* Ni(110)/AlInAs₂(100) [zincblende (110)] stack: r2SCAN+rVV10 (remark: this method failed a lab check: work of separation) work of separation 3.11 J/m²
* Pt₃Sn(111) coating on rock salt-type SrO(001): r2SCAN+rVV10 (remark: this method failed a lab check: a work of adhesion's change between two substrates) work of separation 1.23 J/m², interfacial work of adhesion (bounded above by 2γ of the metal) 1.23 J/m², equilibrium contact angle 106 degrees
* In(101) coating on rutile-type SnO₂(101): r2SCAN+rVV10 (remark: this method failed its lab check) work of separation 1.35 J/m², interfacial work of adhesion (bounded above by 2γ of the metal) 1.03 J/m², equilibrium contact angle 0 degrees
* ScRh₃(111)/Zn(0001) stack: r2SCAN+rVV10 work of separation 3.29 J/m², shortest interatomic distance across the interface 2.58 angstrom, ΔΦ (ScRh₃ relative to Zn) 0.14 eV
* K₂Te(110)/Si₃Ge(112) [diamond structure (110)] stack: r2SCAN+rVV10 work of separation 0.70 J/m², shortest interatomic distance across the interface 2.60 angstrom, interfacial dipole -2.39 eV
* La₄O₄Se₃(100)/cubic GeTe(100) stack: r2SCAN+rVV10 work of separation 0.50 J/m², shortest interatomic distance across the interface 2.57 angstrom, interfacial dipole -1.23 eV
* Ge₂Sb₂Te₅(0001)/Cd₂GeAs₄(100) stack: r2SCAN+rVV10 work of separation 0.36 J/m², shortest interatomic distance across the interface 2.69 angstrom, interfacial dipole -0.58 eV
* CuS₂(110)/CdTe(110) stack: r2SCAN+rVV10 (remark: this method failed a lab check: work of separation) work of separation 0.40 J/m²
* Sc₂C(0001)/Ba₅Ta₄O₁₅(0001) stack: r2SCAN+rVV10 (remark: this method failed a lab check: work of separation) work of separation 1.43 J/m²
* Ni₃P(100)/CrO₂(100) stack: r2SCAN+rVV10 work of separation 2.14 J/m², shortest interatomic distance across the interface 1.85 angstrom, ΔΦ (Ni₃P relative to CrO₂) -1.68 eV
* HoTl(111)/Ag₂GeO₃(010) stack: r2SCAN+rVV10 (remark: this method failed a lab check: work of separation) work of separation 4.34 J/m²
* I4/mmm WSi2(101) on Fd-3m ScNi2(111): r2SCAN+rVV10 work of separation 4.21 J/m², shortest interatomic distance across the interface 2.11 angstrom, ΔΦ (WSi₂ relative to ScNi₂) 0.41 eV